At the DFT (PBE) level, CoPV (#62) (spin polarisation off) shows an enthalpy of formation of -0.85 eV per atom.

According to DFT (r2SCAN), C₂FeKN₂ (#12) has a net magnetization of 0.00 Bohr magnetons per atom.

At the hybrid DFT (HSE06) level, B₂MoO₆ (#31) shows a calculated E_gap of 4.42 eV.

At the DFT (r2SCAN) level, AlCSc (#63) shows a bulk modulus of 120 GPa.

According to a learned potential, which relaxed it where DFT didn't, AsCrO₅ (#85) has a MLIP-optimized volume of 11.92 Å3/atom, an energy of formation from structural optimisation using only a machine-learning force field of -1.542 eV per atom and a ML-predicted energy above hull at the ML-relaxed geometry of 34 meV/atom.

At the HSEsol level, BaGa₂Se₄ (#66) shows a calculated E_gap of 2.76 eV.

According to r²SCAN+D4, N2S6O4 (P1) has a net magnetization of 0.00 Bohr magnetons per atom.

At the hybrid DFT (HSE06) level, CsBi2F7 (C2/c) shows a calculated smallest valence-to-conduction band separation at the same k-point of 6.50 eV.

According to DFT (r2SCAN), FeMoP (#62) has a mean atomic volume of 11.9 Å3/atom.

According to DFT (r2SCAN), Mn₂NaO₄ (#15) has a net magnetization of 0.00 Bohr magnetons per atom.

At the G₀W₀@r²SCAN, before the exciton level, F₄O₄OsTh (#216) shows a calculated G0W0 band gap without excitonic effects of 6.26 eV.

At the DFT (r2SCAN) level, Rb2CuTaSe4 (Fddd) shows a net magnetization of 0.00 Bohr magnetons per atom.